First-principles data

Task: estimate the DFT-r2SCAN result for P4Rh7Sc3 [C2/m].
Answer: imaginary part of the interband dielectric function at 3 eV 16 and imaginary part of the interband dielectric function at 5 eV 8.3

Task: estimate the r2SCAN+rVV10 result for Ta3SeI3Br4 [P3m1].
Answer: EFG Vzz (Ta) -15.8 ×10²¹ V/m², (Vxx − Vyy)/Vzz at the Ta site 0.10, abs(CQ) for Ta 1213 MHz, max. NQR freq. (Ta) 260 MHz, EFG Vzz (Se) -0.67 ×10²¹ V/m² and (Vxx − Vyy)/Vzz at the Se site 0.00

Q: What does r2SCAN+rVV10 shifted to the HSE06 gap give for C18H6S3 [P21]?
A: The direct-transition absorption onset at α = 1 × 10⁴ cm⁻¹ is 3.26 eV, the theoretical energy difference ΔE (absorption onset minus band gap) is 0.01 eV, the direct-transition absorption onset at α = 10 × 10⁴ cm⁻¹ is 3.42 eV, the direct-transition absorption coefficient α(589 nm) is 0.00 per μm and the theoretical maximum power conversion efficiency of a 0.5 μm thick solar cell from direct absorption is 2.5 %.

Q: What does DFT-r2SCAN give for CaY2Co [P4/mmm]?
A: The 3d-projected local density of states at the Fermi level per eV per calcium atom is 0.39, the 4d-projected local density of states at the Fermi level per eV per yttrium atom is 0.47 and the 3d-projected local density of states at the Fermi level per eV per cobalt atom is 0.14.

Q: What does r2SCAN+U give for O6Pb2PtPu [C2/m]?
A: The theoretical fundamental gap including spin–orbit effects is 0.00 eV.

Task: estimate the DFT-r2SCAN result for MgOSc4 [C2/c].
Answer: density of states at the Fermi energy 0.88 per eV per atom

Q: What does DFT-r2SCAN give for Cu8In3Zr [P3m1]?
A: The In 5p electron count per atom (filled states) is 2.6 and the occupied In 5p band center relative to the Fermi level is -3.91 eV.

Q: What does r2SCAN + spin-orbit coupling give for BiMgGaS4 [Imma]?
A: The hole-band spin splitting is 0.00 meV, the linear-in-k valence-band spin-splitting parameter is 0.00 eV Å, the spin-orbit-induced spin splitting in the conduction band is 0.00 meV and the SOC-induced spin-splitting parameter α (conduction band) is 0.00 eV Å.

Q: What does DFT-r2SCAN give for O6PtRhSn [P42nm]?
A: The E_f is -1.10 eV/atom.

Task: estimate the r2SCAN+rVV10 result for Ag2SbBr5 [Cm].
Answer: occupied Br 4p band center relative to the valence band maximum -2.44 eV

Q: What does r2SCAN+rVV10 give for Mn3S8Te [R-3m]?
A: The Mn 3d electron count per atom (filled states) is 5.3, the occupied Mn 3d band center relative to the Fermi level is -3.94 eV, the Te 5s electron count per atom (filled states) is 1.9, the occupied Te 5s band center relative to the Fermi level is -12.28 eV, the Te 5p electron count per atom (filled states) is 3.0 and the S 3p electron count per atom (filled states) is 4.5.

Q: What does DFT-r2SCAN give for Ca6N3HCl2 [P-3m1]?
A: The electron mass m* in the basal (ab) plane is 0.90 mₑ and the effective electron mass in the c direction is 1.5 mₑ.

Q: What does DFT-r2SCAN give for B4MoTaW2 [Pmm2]?
A: The imaginary part of the interband dielectric function at 3 eV is 13 and the imaginary part of the interband dielectric function at 5 eV is 14.

Q: What does r2SCAN+rVV10 give for Rh2Se [Cmcm]?
A: The 4d-projected local density of states at the Fermi level per eV per rhodium atom is 0.62 and the 4p-projected local density of states at the Fermi level per eV per selenium atom is 0.12.

Task: estimate the r2SCAN+rVV10 result for Cl5KPb2 [P21/c].
Answer: bandgap pressure coefficient αP -23.4 meV/GPa, theoretical slope of Eg versus the natural logarithm of volume 0.67 eV, theoretical derivative of the smallest direct gap with respect to ln V 0.90 eV and K 28.8 GPa

Task: estimate the r2SCAN+rVV10 result for InSbZr [P4/nmm] (remark: metallic, and in good metals electrons carry most of the heat).
Answer: bulk modulus divided by modulus of rigidity 1.57, compressional wave velocity 3.87 km/s, transverse sound velocity 2.27 km/s, average sound velocity 2.52 km/s, Debye temperature 259 K and minimum lattice thermal conductivity 0.56 W/(m K)

Task: estimate the DFT-r2SCAN result for Tm5NiPb3 [P63/mcm].
Answer: dip position in the reflection spectrum 540 nm and R_min at the reflectivity dip 45 %

Task: estimate the DFT-r2SCAN result for AlRhZn2 [I-4m2].
Answer: plasma frequency 5.20 eV, root-mean-square Fermi velocity 6.78 ×10⁵ m/s, ρλ 12.7 ×10⁻¹⁶ Ω m², lowest plasma frequency ωp 4.45 eV, largest intraband plasma frequency 5.54 eV and ρ × λ (best axis) 11.2 ×10⁻¹⁶ Ω m²

Q: What does DFT-r2SCAN give for Mn2AsP [Pmmn]?
A: The mean atomic volume is 15.9 Å³ per atom.

Q: What does r2SCAN+rVV10 give for CsTlPdBr4 [Pmmm]?
A: The mean atomic volume is 37.0 Å³ per atom.

Q: What does DFT-HSE06 give for Rb2NaPdF6 [I4/mmm]?
A: The theoretical smallest direct band-gap energy Eg,dir is 2.75 eV.

Task: estimate the DFT-r2SCAN result for Ga2RhSc8 [C2/m].
Answer: plasma frequency 1.32 eV, root-mean-square Fermi velocity 1.71 ×10⁵ m/s, ρλ 52.6 ×10⁻¹⁶ Ω m², lowest plasma frequency ωp 0.89 eV, largest intraband plasma frequency 1.54 eV and ρ × λ (best axis) 39.0 ×10⁻¹⁶ Ω m²

Task: estimate the DFT-r2SCAN result for Al3GaPt2Sc2 [Cm] (remark: metallic, and in good metals electrons carry most of the heat).
Answer: bulk modulus divided by modulus of rigidity 1.98, compressional wave velocity 5.25 km/s, transverse sound velocity 2.88 km/s, average sound velocity 3.22 km/s, Debye temperature 371 K and minimum lattice thermal conductivity 0.92 W/(m K)

Q: What does DFT-r2SCAN give for Ti2Co2BiSb [Pm]?
A: The average electron effective mass is 2.00 mₑ.